First-principles data

Compound  Case  Method  Remark  Result
Si(110), with one F on each top Si atom  etch step Br(g) → Br (on the site's own Si), with the surface's Si-Si parted (the first reaction of Br• near the Si-Si chain bond of (*Si)(*SiF)SiF2; once the site has reacted with 1 F2), 1.25 nm² cell  r2SCAN+rVV10  not checked against measurements; without the halogen atom's spin-orbit coupling  reaction energy from the separated reactants to the product -1.75 eV
fragmentation of surface-bound Ir(cyclo[C(CH₂CH₂)CHCHCHCH])(cod) into Ir(cod) and cyclo[C(CH₂CH₂)CHCHCHCH] adsorbates on iridium (100)  cod: 1,5-cyclooctadiene  RPBE//rev-vdW-DF2  this method puts whole depositions too far uphill; an adsorbate's ring lies on the surface, and has nearly left its metal  reaction energy for separately adsorbed reactants and products -1.59 eV
AlN(10-10) with NH₂ on every surface Al and H on every surface N, one per atom  reaction N-H* + N-Ta(NH2)4* → (N)2Ta(NH2)3* + NH3 (condensation; following N-H* + TaCl5 → N-TaCl4* + HCl and then N-TaCl4* + NH3 → N-TaCl3(NH2)* + HCl and then N-TaCl3(NH2)* + NH3 → N-TaCl2(NH2)2* + HCl and then N-TaCl2(NH2)2* + NH3 → N-TaCl(NH2)3* + HCl and then N-TaCl(NH2)3* + NH3 → N-Ta(NH2)4* + HCl; the grafted Ta is bonded to one N of the surface), 0.93 nm² cell  rev-vdW-DF2//r2SCAN+rVV10  not checked against measurements; a surface group had already gained or lost an atom, unlike in the equation; the initial surface has a lower form; the starting fragment isn't quite the equation's  ΔE_rxn (separated products) 0.90 eV; energy of reaction to the separated products, best of the sites examined 0.06 eV; ΔE(ads. products), pre-desorption reaction energy 0.00 eV
dissociation of adsorbed COH into adsorbed CO and H on Pt(111)  -  RPBE//rev-vdW-DF2  not checked against measurements  reaction energy for separately adsorbed reactants and products -0.48 eV
the reaction CH3OH* → CH3* + OH* on Co/Si-terminated CoSi2(110)  -  optB88-vdW//rev-vdW-DF2  not checked against measurements  reaction energy for separately adsorbed reactants and products -1.37 eV
α-cristobalite SiO2(101) with 4.9 single silanols per nm²  reaction O-ZrI3* + H2O → O-ZrI2(OH)* + HI (co-reactant's ligand exchange; following O-H* + ZrI4 → O-ZrI3* + HI; the grafted Zr is bonded to one O and one OH of the surface), 1.63 nm² cell  HSE06-D3(BJ)//r2SCAN+rVV10  not checked against measurements  overall reaction energy ΔE (isolated reactants → isolated products) 0.30 eV; reaction energy ΔE_r before product desorption, referenced to the separated reactants -0.28 eV; desorption energy of the gas-phase product 0.57 eV
reaction Mo(cyclo[CCHCHCHCH])* → Mo* + cyclo[CCHCHCHCH]* on Mo/Si-terminated tetragonal MoSi2(110)  -  rev-vdW-DF2  this method puts whole depositions too far uphill  reaction energy for separately adsorbed reactants and products 1.36 eV
hydroxylated wurtzite ZnO(10-10), with 3.0 terminal OH, 3.0 bridging OH and 3.0 H2O per nm²  reaction O-H* + Zr(NMe2)4 → O-Zr(NMe2)3* + HNMe2 (first ligand exchange), 1.34 nm² cell  RPBE//r2SCAN+rVV10  not checked against measurements  reaction energy ΔE, separated reactants → separated products -0.39 eV; E(separated products, best site found) − E(separated reactants) -0.47 eV; energy of the adsorbed products relative to the separated reactants, before desorption 0.80 eV; desorption energy of the gaseous product -1.19 eV
surface step CHOH* → CH* + OH* on Al-terminated ZrAl₃(110) with the D0₂₃ structure  -  RPBE//rev-vdW-DF2  not checked against measurements  reaction energy for separately adsorbed reactants and products -1.99 eV
Ta(CH₃O)₂(NH₂)* → Ta(CH₃O)₂* + NH₂* on the N-terminated ε-TaN(10-11) surface  -  r2SCAN+rVV10//rev-vdW-DF2  this method puts whole depositions too far uphill  reaction energy for separately adsorbed reactants and products -0.47 eV
Ti(CH₃)Cl₂* dissociation to Ti(CH₃)Cl* and Cl* on C54-phase TiSi₂(131) with mixed Si/Ti termination (indexed with a < b < c)  -  rev-vdW-DF2  this method puts whole depositions too far uphill  reaction energy for separately adsorbed reactants and products -0.13 eV
dissociation of adsorbed Si₂H₆ into adsorbed SiH₃SiH₂ and H on CH₂CHCH₂-precovered Ni/Si-terminated NiSi(111) (1.7 CH₂CHCH₂/nm²)  1.16 nm² cell  rev-vdW-DF2  not checked against measurements; an adsorbed state may be short-lived; it may split as it lands  reaction energy for separately adsorbed reactants and products -1.21 eV
bare Al(111)  reaction Cl* + H* → HCl (ligand's removal by adsorbed hydrogen; following HCl → Cl* + H*), 1.10 nm² cell  RPBE//r2SCAN+rVV10  not checked against measurements  ΔE_rxn (separated products) 0.70 eV; ΔE(ads. products), pre-desorption reaction energy 0.71 eV; desorption energy of the gaseous product -0.01 eV
the reaction CuO(Cp)* → CuO* + (Cp)* on Cu(111)  -  optB88-vdW//rev-vdW-DF2  this method puts whole depositions too far uphill  reaction energy for separately adsorbed reactants and products 0.39 eV
reaction Mo(CH2CHCH2)Cp(CO)2* → Mo(CH2CHCH2)(CO)2* + (Cp)* on Mo(111)  -  rev-vdW-DF2  this method puts whole depositions too far uphill  reaction energy for separately adsorbed reactants and products -0.97 eV
clean monoclinic ZrO₂(-111) surface  ligand transfer O* + SiF4 → O-SiF3* + F*, which hands F to a top Zr atom (originally bonded to 6 O), 1.33 nm² cell  ωB97M-V//r2SCAN+rVV10  not checked against measurements; the ligand ends on another atom  minimum ΔE_rxn over the sites sampled (separated reactants → product) -2.30 eV